formula; symmetry; case; functional; remark; electron effective mass [m_e]
C5FeO5; C2/c, no. 15; under 6 GPa pressure; r2SCAN+D3(BJ); doubtful: two programs disagree under rVV10; 3.59
Au2MoO4; Fd-3m, no. 227; -; GGA-PBEsol; -; 1.00
Rb2SnBr2I2; I4/mmm, no. 139; -; LAK; -; 0.23
Sc2Ga4AlInO12; C2, no. 5; -; r²SCAN; -; 0.36
C6H6Cl2N2O; P-1; -; N12; -; 4.32
ordered Ga0.5Al0.5Te; P-6m2, no. 187; -; r2SCAN+D3(BJ); -; 0.40
ordered GaSe0.5S0.5; R3m, no. 160; (0001) biaxial strain, ε∥ = +2%, ε⊥ = 0; r2SCAN+D4; -; 0.18
CaSnC2O6; R-3, no. 148; (0001) biaxial strain, ε∥ = +3%, ε⊥ = 0; GGA-PBEsol; doubtful; 1.23
Cs2HfClBr5; I4mm, no. 107; cell parameters taken from Cs2TiClBr5; LAK; doubtful; 1.50
CsRbK2Cl4; P2/m, no. 10; -; SCAN+rVV10; -; 0.43
H8TiAs2F6; P-3m1, no. 164; -; SG4; doubtful; 5.62
orthorhombic ZnSiN2; Pna21, no. 33; applied [001]–[100] shear of +3%; GGA-PBEsol; -; 0.33
RbIF6; R-3m; -; GGA-PBEsol; doubtful; 2.60
Sc3Ga2Al3P8; Cmm2, no. 35; biaxially strained by +1.6% in the (001) plane; r²SCAN; -; 0.37
rock-salt AlN; -; ε_[001] = +1.5%, uniaxial; HSE; -; 0.38
ScInTe3; Cmc21, no. 36; -; r2SCAN+D3(BJ); -; 0.48
Li6MoO6; R-3, no. 148; -; r²SCAN; -; 1.90
C8H8Br4; P21/c, no. 14; under 1.5 GPa pressure; r2SCAN+SOC; doubtful; 2.17
CO2; Pbcn; -; HSE06+D3; -; 0.71
C14H14N4O4; P-1, no. 2; biaxially strained by +3% in the (100) plane; r²SCAN; doubtful; 5.79
C6H9N3S2; P21; -; HSE06+D3(BJ); -; 1.69
Al4PAsSb2; Cm; -3% uniaxial strain along [001]; HSE; -; 0.35
C22H12Se2; P1; -; mTASK; doubtful; 3.20
C6H18BGaO; P21/c, no. 14; -; TM; -; 0.91